Simulation summary

Formula, Case, Functional, Remark, Result
"wz-GaN:Zn,Zr with 12.5% Zn and 12.5% Zr as percentages of all cation sites", "cell and ions relaxed to zero stress, one Ga36Zn6Zr6N48 SQS cell, single ferroelectric domain", DFT-r2SCAN, not checked against measurements, elastic tensor component C11 306 GPa; elastic tensor component C12 135 GPa; elastic tensor component C13 111 GPa; elastic tensor component C33 282 GPa; elastic tensor component C44 81 GPa
"wz-AlN:Be,Ti with 16.7% Be and 16.7% Ti as percentages of all cation sites", "cell and ions relaxed to zero stress, one Al32Be8Ti8N48 SQS cell, single ferroelectric domain", DFT-r2SCAN, not checked against measurements, elastic tensor component C11 350 GPa; elastic tensor component C12 137 GPa; elastic tensor component C13 122 GPa; elastic tensor component C33 269 GPa; elastic tensor component C44 113 GPa
"Al0.75Sc0.25N (wurtzite), O content 6.25% of anion sites, compensating cation vacancies 2.08% of cation sites", "(0001) monodomain film, in-plane biaxial strain +3%, a single quasi-random Al35Sc12N45O3 configuration", DFT (LDA), not checked against measurements, elastic tensor component C11 285 GPa; elastic tensor component C12 127 GPa; elastic tensor component C13 124 GPa; elastic tensor component C33 148 GPa; elastic tensor component C44 116 GPa
polar orthorhombic (Pca21) Hf0.5Zr0.5O2 with Ba on 6.25% of the cation sites and Ta on 12.5% of the cation sites, "0 GPa, Hf13Zr13Ta4Ba2O64 quasirandom supercell, single configuration, single domain, 1-axis on the long axis, 3-axis on the polarization vector as defined from cubic fluorite", r2SCAN+rVV10, not checked against measurements, elastic tensor component C11 325 GPa; elastic tensor component C22 346 GPa; elastic tensor component C33 334 GPa; elastic tensor component C23 118 GPa; elastic tensor component C13 97 GPa; elastic tensor component C12 129 GPa
wurtzite AlN with Be on 25% of the cation sites and Sn on 25% of the cation sites, "stress-free, one quasi-random Al24Be12Sn12N48 cell, single domain", r2SCAN+rVV10, not checked against measurements, elastic tensor component C11 324 GPa; elastic tensor component C12 113 GPa; elastic tensor component C13 105 GPa; elastic tensor component C33 320 GPa; elastic tensor component C44 98 GPa
Gd-doped wurtzite AlN with Gd on 25% of cation sites, "cell and ions relaxed to zero stress, one Al36Gd12N48 SQS cell, single ferroelectric domain", DFT-r2SCAN, not checked against measurements, elastic tensor component C11 278 GPa; elastic tensor component C12 126 GPa; elastic tensor component C13 113 GPa; elastic tensor component C33 271 GPa; elastic tensor component C44 81 GPa
polar orthorhombic (Pca21) HfO2 with Y on 6.25% of the cation sites and Ta on 6.25% of the cation sites, "0 GPa, Hf28Y2Ta2O64 quasirandom supercell, single configuration, single domain, 1-axis on the long axis, 3-axis on the polarization vector as defined from cubic fluorite", DFT (LDA), not checked against measurements, elastic tensor component C11 419 GPa; elastic tensor component C22 411 GPa; elastic tensor component C33 392 GPa; elastic tensor component C23 139 GPa; elastic tensor component C13 134 GPa; elastic tensor component C12 170 GPa
ferroelectric orthorhombic (Pca2_1) Hf0.25Zr0.75O2 with 6.25% uncompensated oxygen vacancies (per O site), "0 GPa, Zr24Hf8O60 quasirandom supercell, single configuration, single domain, 1-axis on the long axis, 3-axis on the polarization vector as defined from cubic fluorite", r2SCAN+rVV10, not checked against measurements, elastic tensor component C11 366 GPa; elastic tensor component C22 361 GPa; elastic tensor component C33 320 GPa; elastic tensor component C23 116 GPa; elastic tensor component C13 109 GPa; elastic tensor component C12 150 GPa
"wz-AlN:Be,Ge with 4.17% Be and 4.17% Ge as percentages of all cation sites", "cell and ions relaxed to zero stress, one Al44Be2Ge2N48 SQS cell, single ferroelectric domain", DFT (LDA), not checked against measurements, elastic tensor component C11 394 GPa; elastic tensor component C12 141 GPa; elastic tensor component C13 111 GPa; elastic tensor component C33 372 GPa; elastic tensor component C44 115 GPa
"wz-GaN:Mg,Zr with 8.33% Mg and 8.33% Zr as percentages of all cation sites", "(0001) monodomain film, in-plane biaxial strain 0%, a single quasi-random Ga40Mg4Zr4N48 configuration", DFT-PBEsol, not checked against measurements, elastic tensor component C11 302 GPa; elastic tensor component C12 128 GPa; elastic tensor component C13 102 GPa; elastic tensor component C33 303 GPa; elastic tensor component C44 79 GPa
"wurtzite AlN doped with Hf (6.25% of cation sites), charge-compensated by cation vacancies (2.08% of cation sites)", "(0001) monodomain film, in-plane biaxial strain +3%, a single quasi-random Al44Hf3N48 configuration", DFT-r2SCAN, not checked against measurements, elastic tensor component C11 322 GPa; elastic tensor component C12 99 GPa; elastic tensor component C13 105 GPa; elastic tensor component C33 237 GPa; elastic tensor component C44 123 GPa
"wz-GaN:Mg,Ge with 16.7% Mg and 16.7% Ge as percentages of all cation sites", "cell and ions relaxed to zero stress, one Ga32Mg8Ge8N48 SQS cell, single ferroelectric domain", DFT-PBEsol, not checked against measurements, elastic tensor component C11 309 GPa; elastic tensor component C12 118 GPa; elastic tensor component C13 90 GPa; elastic tensor component C33 329 GPa; elastic tensor component C44 83 GPa